compound; system; method; remark; result
amorphous InGaZnO4 surface with an OH density of 6.9 nm⁻²; "reaction MoO2Cl2 → MoO2Cl* + Cl* at a full inhibitor layer of aniline (bound by aniline + OH* → C6H6N* + H2O; 4.3 per nm²), less one molecule per cell,, 1.16 nm² cell, gas at 10 Pa"; transition-state theory on HSE06-D3(BJ)//r²SCAN+rVV10; "not checked against measurements; one patch of a glass that a learned potential made; the product can fall back, so it assumes a further step that takes 1 s; the slab has a lower form; with estimated vibrations"; "log10 of the net rate per site in s⁻¹, ignoring competing reactions (250 °C) -6.0; log10 of the net rate per site in s⁻¹, ignoring competing reactions (400 °C) -7.6; log10 of the net rate per site in s⁻¹, ignoring competing reactions (550 °C) -8.5"
clean Cu(111); "reaction C6H6N* + NH3 → aniline + NH2* at a full inhibitor layer of aniline (bound by aniline → C6H6N* + ½ H2; 5.4 per nm²), 1.48 nm² cell, gas at 10 Pa"; transition-state theory on rev-vdW-DF2//r²SCAN+rVV10; "r2SCAN+rVV10 missed its lab check on layers' densities and losses; the loss may only thin the layer; the reference surface relaxed to a lower form"; "log10 of the net rate per site in s⁻¹, ignoring competing reactions (150 °C) -6.3; log10 of the net rate per site in s⁻¹, ignoring competing reactions (250 °C) -4.8; log10 of the net rate per site in s⁻¹, ignoring competing reactions (350 °C) -3.7; log10 of the net rate per site in s⁻¹, ignoring competing reactions (450 °C) -3.0"
clean Mo(110); reaction MoOCl4 → MoCl4* + O*, 1.12 nm² cell, gas at 10 Pa; transition-state theory on r²SCAN+rVV10; "this method missed its lab check on sticking probabilities; a higher saddle may lie on the way; a lower, reacted state exists; a structure isn't fully relaxed; an unconfirmed saddle; with estimated vibrations"; "log10 of the net rate per site in s⁻¹, ignoring competing reactions (150 °C) 4.2; log10 of the net rate per site in s⁻¹, ignoring competing reactions (250 °C) 4.2; log10 of the net rate per site in s⁻¹, ignoring competing reactions (350 °C) 4.1; log10 of the net rate per site in s⁻¹, ignoring competing reactions (450 °C) 4.1"
clean W(110); "reaction [C2H3O2]* + Ru(tmm)(CO)3 → [C2H3O2]Ru(tmm)(CO)2* + CO (Ru(tmm)(CO)3 = tricarbonyl(trimethylenemethane)ruthenium) at a full inhibitor layer of acetic acid (bound by AcOH → C2H3O2* + ½ H2; 7.4 per nm²), 1.48 nm² cell, gas at 10 Pa"; transition-state theory on r²SCAN+rVV10; "not checked against measurements; an unconfirmed saddle; with estimated vibrations"; "log10 of the net rate per site in s⁻¹, ignoring competing reactions (150 °C) -18.0; log10 of the net rate per site in s⁻¹, ignoring competing reactions (250 °C) -15.2; log10 of the net rate per site in s⁻¹, ignoring competing reactions (350 °C) -13.3"
methylated amorphous SiO2 as a model for SiOCH, with 2.8 Si–CH3 nm⁻² and 1.4 OH nm⁻²; "reaction toluidine → C7H8N* + H* (by N-H scission, opening one of the surface's Si-O bonds; toluidine = p-toluidine), 1.45 nm² cell, gas at 10 Pa"; transition-state theory on rev-vdW-DF2//r²SCAN+rVV10; "this method missed its lab check on sticking probabilities; one patch of a glass that a learned potential made; the product can fall back, so it assumes a further step that takes 1 s; the slab may have a lower form; with estimated vibrations"; "log10 of the net rate per site in s⁻¹, ignoring competing reactions (150 °C) -21.6; log10 of the net rate per site in s⁻¹, ignoring competing reactions (250 °C) -20.4; log10 of the net rate per site in s⁻¹, ignoring competing reactions (350 °C) -19.6; log10 of the net rate per site in s⁻¹, ignoring competing reactions (450 °C) -19.0"
clean (100) surface of TiN; "reaction [C4H7O]* + Mo(NtBu)2(NMe2)2 → NMe2* + [C4H7O]Mo(NtBu)2(NMe2)* (Mo(NtBu)2(NMe2)2 = bis(tert-butylimido)bis(dimethylamido)molybdenum) at a full inhibitor layer of butanal (bound by butanal → C4H7O* + ½ H2; 5.6 per nm²), 1.78 nm² cell, gas at 10 Pa"; transition-state theory on r²SCAN+rVV10; "not checked against measurements; from a constrained structure, not a true saddle; its electronic state is in doubt; the final products' energy is unknown; with estimated vibrations"; "log10 of the net rate per site in s⁻¹, ignoring competing reactions (150 °C) -67.5; log10 of the net rate per site in s⁻¹, ignoring competing reactions (250 °C) -56.0; log10 of the net rate per site in s⁻¹, ignoring competing reactions (350 °C) -48.2"
non-crystalline RuO2 skin on Ru(0001) carrying 3.8 OH groups per nm² (native oxide of ruthenium, modelled); reaction O-H* + MoOCl4 → O-MoOCl3* + HCl, 1.57 nm² cell, gas at 10 Pa; transition-state theory on r²SCAN+rVV10; "this method missed its lab check on sticking probabilities; includes a rearrangement of the surface; its electronic state is in doubt; one patch of a glass that a learned potential made; other bonds change too; with estimated vibrations"; "log10 of the net rate per site in s⁻¹, ignoring competing reactions (150 °C) 2.9; log10 of the net rate per site in s⁻¹, ignoring competing reactions (250 °C) 4.1; log10 of the net rate per site in s⁻¹, ignoring competing reactions (350 °C) 4.1; log10 of the net rate per site in s⁻¹, ignoring competing reactions (450 °C) 4.1"
clean Co(0001); "reaction Hacac → acac* + H* (by O-H scission; Hacac = acetylacetone (enol)), 0.84 nm² cell, gas at 10 Pa"; transition-state theory on rev-vdW-DF2//r²SCAN+rVV10; "this method missed its lab check on sticking probabilities; assumes that the H is carried off; with estimated vibrations"; "log10 of the net rate per site in s⁻¹, ignoring competing reactions (150 °C) 4.0; log10 of the net rate per site in s⁻¹, ignoring competing reactions (250 °C) 3.1; log10 of the net rate per site in s⁻¹, ignoring competing reactions (350 °C) 2.4; log10 of the net rate per site in s⁻¹, ignoring competing reactions (450 °C) 1.9"
amorphous Si3N4, surface groups: 4.3 NH2/nm² + 4.3 NH/nm²; "reaction [C5H7O2]* + Mo(NMe2)4 → NMe2* + [C5H7O2]Mo(NMe2)3 (Mo(NMe2)4 = tetrakis(dimethylamido)molybdenum) at a full inhibitor layer of acetylacetone (enol) (bound by Hacac + NH2* → C5H7O2* + NH3; 3.4 per nm²), 1.16 nm² cell, gas at 10 Pa"; transition-state theory on r²SCAN+rVV10; "not checked against measurements; from a constrained structure, not a true saddle; its edge-sharing tetrahedra may be unusually reactive; one patch of a glass that a learned potential made; the final products' energy is unknown; the slab has a lower form; with estimated vibrations"; "log10 of the net rate per site in s⁻¹, ignoring competing reactions (150 °C) -56.7; log10 of the net rate per site in s⁻¹, ignoring competing reactions (250 °C) -46.4; log10 of the net rate per site in s⁻¹, ignoring competing reactions (350 °C) -39.4"
clean Ru(0001); "reaction Ru(EtCp)2 → C14H17Ru* + H* (by C-H scission; Ru(EtCp)2 = bis(ethylcyclopentadienyl)ruthenium) at a full inhibitor layer of thiophene (bound by thiophene → C4H4S*; 2.5 per nm²), less one molecule per cell,, 1.57 nm² cell, gas at 10 Pa"; transition-state theory on optB88-vdW//r²SCAN+rVV10; "not checked against measurements; an unconfirmed saddle; assumes that the H is carried off; with estimated vibrations"; "log10 of the net rate per site in s⁻¹, ignoring competing reactions (150 °C) 4.1; log10 of the net rate per site in s⁻¹, ignoring competing reactions (250 °C) 3.6; log10 of the net rate per site in s⁻¹, ignoring competing reactions (350 °C) 2.9"
amorphous Al2O3 surface with an OH density of 7.2 nm⁻²; reaction SiMe(NMe2)3 → SiMe(NMe2)2* + NMe2* (SiMe(NMe2)3 = tris(dimethylamino)(methyl)silane), 1.11 nm² cell, gas at 10 Pa; transition-state theory on r²SCAN+rVV10; "this method missed its lab check on sticking probabilities; a lower path may exist; one patch of a glass that a learned potential made; other bonds change too; the slab has a lower form; with estimated vibrations"; "log10 of the net rate per site in s⁻¹, ignoring competing reactions (150 °C) -13.3; log10 of the net rate per site in s⁻¹, ignoring competing reactions (250 °C) -11.8; log10 of the net rate per site in s⁻¹, ignoring competing reactions (350 °C) -10.8; log10 of the net rate per site in s⁻¹, ignoring competing reactions (450 °C) -10.3"
amorphous HfO2 surface with an OH density of 6.7 nm⁻²; "reaction O-H* + Ru(EtCp)2 → O-Ru(EtCp)* + EtCpH (Ru(EtCp)2 = bis(ethylcyclopentadienyl)ruthenium) at a full inhibitor layer of butylphosphonic acid (bound by BuPO3H2 + OH* → PC4H10O3* + H2O; 3.3 per nm²), less one molecule per cell,, 1.19 nm² cell, gas at 10 Pa"; transition-state theory on HSE06-D3(BJ)//r²SCAN+rVV10; "not checked against measurements; an unconfirmed saddle; one patch of a glass that a learned potential made; with estimated vibrations"; "log10 of the net rate per site in s⁻¹, ignoring competing reactions (150 °C) -15.3; log10 of the net rate per site in s⁻¹, ignoring competing reactions (250 °C) -11.1; log10 of the net rate per site in s⁻¹, ignoring competing reactions (350 °C) -9.6"
m-ZrO2(-111) hydroxylated with 4.5 bridging OH nm⁻²; reaction O-H* + Hf(MeCp)2Me(OMe) → O-Hf(MeCp)2(OMe)* + CH4 (Hf(MeCp)2Me(OMe) = methoxo(methyl)bis(methylcyclopentadienyl)hafnium), 1.33 nm² cell, gas at 10 Pa; transition-state theory on r²SCAN+rVV10; "this method missed its lab check on sticking probabilities; includes a rearrangement of the surface; other bonds change too; with estimated vibrations"; "log10 of the net rate per site in s⁻¹, ignoring competing reactions (150 °C) 4.1; log10 of the net rate per site in s⁻¹, ignoring competing reactions (250 °C) 4.0; log10 of the net rate per site in s⁻¹, ignoring competing reactions (350 °C) 3.2; log10 of the net rate per site in s⁻¹, ignoring competing reactions (450 °C) 2.3"
clean Pt(111); "reaction [C2H3O2]* + MoCl5 → Cl* + [C2H3O2]MoCl4* at a full inhibitor layer of acetic acid (bound by AcOH → C2H3O2* + ½ H2; 7.2 per nm²), 1.67 nm² cell, gas at 10 Pa"; transition-state theory on optB88-vdW//r²SCAN+rVV10; "not checked against measurements; a product has no bond to the surface, and might desorb; an unconfirmed saddle; each molecule is taken to wait as the bound ion; the adsorbed precursor is ionized, so this holds only at about one per cell; with estimated vibrations"; "log10 of the net rate per site in s⁻¹, ignoring competing reactions (250 °C) -14.9; log10 of the net rate per site in s⁻¹, ignoring competing reactions (400 °C) -11.8; log10 of the net rate per site in s⁻¹, ignoring competing reactions (550 °C) -9.8"
native oxide of tungsten, modeled as amorphous WO3 with 4.1 OH per nm²; "reaction [C4H12NSi]H* + Hf(NMe2)4 → [C4H12NSi]Hf(NMe2)3* + HNMe2 (Hf(NMe2)4 = tetrakis(dimethylamido)hafnium) at a full inhibitor layer of bis(dimethylamino)dimethylsilane (bound by SiMe2(NMe2)2 + 2 H* → SiC4H13N* + C2H7N; 2.0 per nm²), less one molecule per cell,, 1.46 nm² cell, gas at 10 Pa"; transition-state theory on r²SCAN+rVV10; "not checked against measurements; one patch of a glass that a learned potential made; with estimated vibrations"; "log10 of the net rate per site in s⁻¹, ignoring competing reactions (150 °C) -3.3; log10 of the net rate per site in s⁻¹, ignoring competing reactions (250 °C) -3.4; log10 of the net rate per site in s⁻¹, ignoring competing reactions (350 °C) -3.5"
amorphous TiO2 surface with an OH density of 4.1 nm⁻²; "reaction O-H* + HfCl4 → O-HfCl3* + HCl at a full inhibitor layer of bis(dimethylamino)dimethylsilane (bound by SiMe2(NMe2)2 + H* → SiC4H12N* + C2H7N; 2.0 per nm²), 1.46 nm² cell, gas at 10 Pa"; transition-state theory on HSE06-D3(BJ)//r²SCAN+rVV10; "not checked against measurements; from a constrained structure, not a true saddle; one patch of a glass that a learned potential made; the products lie above the transition state; the separated products may be too high; with estimated vibrations"; "log10 of the net rate per site in s⁻¹, ignoring competing reactions (150 °C) 3.3; log10 of the net rate per site in s⁻¹, ignoring competing reactions (250 °C) 4.1; log10 of the net rate per site in s⁻¹, ignoring competing reactions (350 °C) 4.0"
amorphous Ta2O5 surface with an OH density of 4.7 nm⁻²; "reaction HfCp(OMe)3 → HfC8H14O3(H)* (in which the surface's O-H bond parts, with what it took from the surface in brackets; HfCp(OMe)3 = (cyclopentadienyl)trimethoxohafnium), 1.27 nm² cell, gas at 10 Pa"; transition-state theory on optB88-vdW//r²SCAN+rVV10; "r2SCAN+rVV10 missed its lab check on sticking probabilities; from a constrained structure, not a true saddle; includes a rearrangement of the surface; one patch of a glass that a learned potential made; the product can fall back, so it assumes a further step that takes 1 s; the slab has a lower form; with estimated vibrations"; "log10 of the net rate per site in s⁻¹, ignoring competing reactions (150 °C) 3.7; log10 of the net rate per site in s⁻¹, ignoring competing reactions (250 °C) 2.5; log10 of the net rate per site in s⁻¹, ignoring competing reactions (350 °C) -1.0; log10 of the net rate per site in s⁻¹, ignoring competing reactions (450 °C) -3.5"
amorphous Si2N2O surface model with NH2, OH and NH groups at respective areal densities of 1.7, 3.4 and 3.4 nm⁻²; reaction N-H* + BCl3 → N-BCl2* + HCl, 1.18 nm² cell, gas at 10 Pa; transition-state theory on HSE06-D3(BJ)//r²SCAN+rVV10; "r2SCAN+rVV10 missed its lab check on sticking probabilities; includes a surface proton's move; its edge-sharing tetrahedra may be unusually reactive; one patch of a glass that a learned potential made; the adsorbed by-product has given its proton to another atom; the slab has a lower form; with estimated vibrations"; "log10 of the net rate per site in s⁻¹, ignoring competing reactions (150 °C) 4.1; log10 of the net rate per site in s⁻¹, ignoring competing reactions (250 °C) 4.3; log10 of the net rate per site in s⁻¹, ignoring competing reactions (350 °C) 4.3; log10 of the net rate per site in s⁻¹, ignoring competing reactions (450 °C) 4.2"
amorphous MoO3 with 4.1 OH per nm² (a model of molybdenum's native oxide); "reaction O-[C6H11]* + MoO2Cl2 → O-MoO2Cl* + [C6H11]Cl at a full inhibitor layer of 3-hexyne (bound by hexyne + H* → C6H11*; 2.7 per nm²), less one molecule per cell,, 1.46 nm² cell, gas at 10 Pa"; transition-state theory on rev-vdW-DF2//r²SCAN+rVV10; "not checked against measurements; an unconfirmed saddle; one patch of a glass that a learned potential made; with estimated vibrations"; "log10 of the net rate per site in s⁻¹, ignoring competing reactions (250 °C) -15.8; log10 of the net rate per site in s⁻¹, ignoring competing reactions (400 °C) -12.5; log10 of the net rate per site in s⁻¹, ignoring competing reactions (550 °C) -10.4"
Si0.5Ge0.5(100)(2×1) at 1 ML Cl coverage (one Cl on each dimer atom); reaction Cl* + B2H6 → H* + B2H5Cl, 1.22 nm² cell, gas at 10 Pa; transition-state theory on rev-vdW-DF2//r²SCAN+rVV10; "this method missed its lab check on sticking probabilities; a lower path may exist; one random arrangement of the alloy"; "log10 of the net rate per site in s⁻¹, ignoring competing reactions (150 °C) -16.1; log10 of the net rate per site in s⁻¹, ignoring competing reactions (250 °C) -12.8; log10 of the net rate per site in s⁻¹, ignoring competing reactions (350 °C) -10.5; log10 of the net rate per site in s⁻¹, ignoring competing reactions (450 °C) -8.8"